{"formula": "AlH3(NMe3) adsorbed on Ru(0001), with a quarter layer of O in hcp hollows (2×2)", "case": "coverage 0.99 per nm², intact", "xc": "r2SCAN+rVV10", "remark": "at best metastable, as a reacted form is lower in r2SCAN+rVV10", "shortest bond from adsorbate Al to surface O [Å]": 2.00, "shortest bond from adsorbate H to surface Ru [Å]": 1.68, "largest change in Al-H bond length on adsorption [Å]": 0.230, "largest change in Al-N bond length on adsorption [Å]": 0.096}